DFT results

| Compound | Symmetry | System | Functional | Result |
|---|---|---|---|---|
| anosovite-type Ta₃N₅ | - | -3% equibiaxial strain in (001), other strain components zero | PBEsol | average nearest-neighbor distance ⟨d_NN⟩ 1.951 Å; shortest bond length from N to its first coordination sphere 1.913 Å; maximum distance from N to its first-shell neighbors 2.196 Å |
| rhombohedral La₄Zr₃O₁₂ | R3̄, #148 | same cell size and shape as La₄Ti₃O₁₂ | PBEsol | average nearest-neighbor distance ⟨d_NN⟩ 2.070 Å; average Zr-site bond length (6 nearest neighbors) 2.035 Å |